compound	symmetry	system	method	result
WTe2	Pmn21, no. 31	isolated sheet, 1-layer	r²SCAN+rVV10	mean nearest-neighbour distance 2.741 angstrom; thickness t measured between outermost atomic centres 4.149 angstrom; a 3.487 angstrom; b-axis lattice constant 6.277 angstrom
ZnAgSrSi2(100) slab	I-4m2, no. 119	thickness t = 6.4 Å	r²SCAN	mean nearest-neighbour distance 2.606 angstrom; separation of the film's two opposite outermost atomic planes 4.564 angstrom; minimum distance between any two atoms 2.340 angstrom
YMn2Ga4	I4/mmm	(101) surface, 8.0 Å film	r²SCAN	mean nearest-neighbour distance 2.630 angstrom; separation of the film's two opposite outermost atomic planes 6.711 angstrom; minimum distance between any two atoms 2.467 angstrom
Ti2In	P63/mmc	(11-20) surface, 4.7 Å film	r²SCAN	mean nearest-neighbour distance 2.809 angstrom; separation of the film's two opposite outermost atomic planes 2.737 angstrom; minimum distance between any two atoms 2.783 angstrom
AlAu2Ca2(100) slab	C2/c, no. 15	thickness t = 14.8 Å	r²SCAN	mean nearest-neighbour distance 2.769 angstrom; separation of the film's two opposite outermost atomic planes 13.07 angstrom; minimum distance between any two atoms 2.575 angstrom
Sr2SbBr	-	film with its surfaces parallel to the (001) planes, slab thickness ca. 10 Å, Miller indices {100} in the underlying cubic lattice, P substitution at the outermost Sb positions	GGA-PBEsol	mean nearest-neighbour distance 3.111 angstrom; thickness t measured between outermost atomic centres 6.564 angstrom; first-neighbor distance from a substitutional site to the film's host atoms 2.922 angstrom
Cs3BP2(110) slab	C2/c, no. 15	thickness t = 13.2 Å	r²SCAN	mean nearest-neighbour distance 2.601 angstrom; separation of the film's two opposite outermost atomic planes 11.54 angstrom; minimum distance between any two atoms 1.765 angstrom
PbSbO2I(100) slab	Cmcm, no. 63	thickness t = 5.7 Å	HSE06	mean nearest-neighbour distance 2.309 angstrom; separation of the film's two opposite outermost atomic planes 7.228 angstrom; minimum distance between any two atoms 1.952 angstrom
AlFe3Ge(10-11) slab	R-3m, no. 166	thickness t = 12.6 Å	GGA-PBEsol	mean nearest-neighbour distance 2.410 angstrom; separation of the film's two opposite outermost atomic planes 11.65 angstrom; minimum distance between any two atoms 2.348 angstrom
Ni4Rh5(101) slab	I4/mmm, no. 139	thickness t = 13.2 Å	r²SCAN	mean nearest-neighbour distance 2.531 angstrom; separation of the film's two opposite outermost atomic planes 11.98 angstrom; minimum distance between any two atoms 2.453 angstrom
GaPt2Zr2(100) slab	C2/c, no. 15	thickness t = 13.3 Å	r²SCAN	mean nearest-neighbour distance 2.616 angstrom; separation of the film's two opposite outermost atomic planes 11.48 angstrom; minimum distance between any two atoms 2.511 angstrom
AlGd	-	film with its surfaces parallel to the (110) planes, roughly 8 Å in thickness, outermost Al sites occupied by Mg	GGA-PBEsol	mean nearest-neighbour distance 3.066 angstrom; thickness t measured between outermost atomic centres 5.771 angstrom; first-neighbor distance from a substitutional site to the film's host atoms 3.139 angstrom